Calculated properties

* ZnGaAsS (Pmn21): DFT (r2SCAN) (remark: no self-trapped carrier was found) hole self-trapping energy 0.00 eV
* Co1 Ge2 Zr3 (Pnma, #62): DFT (r2SCAN) calculated density 7.21 g cm⁻³, energy above the convex hull of competing phases 29 meV per atom, cohesive energy per atom 5.66 eV/atom, electronic density of states at the Fermi level N(E$_F$) 0.53 per eV per atom